Calculated properties

CuSn3 (Pm-3m) by WC => DOS within ~0.2 eV of EF 0.440 states/eV per atom
TaB2 (P6/mmm), on the lattice of VB2 by DFT-PBEsol => DOS within ~0.2 eV of EF 0.227 states/eV per atom, average band velocity magnitude at EF 11.21 10⁵ m/s
orthorhombic CuAs2 (copper arsenide) (Pnnm) by DFT (LDA) => DOS within ~0.2 eV of EF 0.392 states/eV per atom
hexagonal NbC (niobium carbide) (P6_3/mmc) by PW91 => DOS within ~0.2 eV of EF 0.481 states/eV per atom, average band velocity magnitude at EF 4.246 10⁵ m/s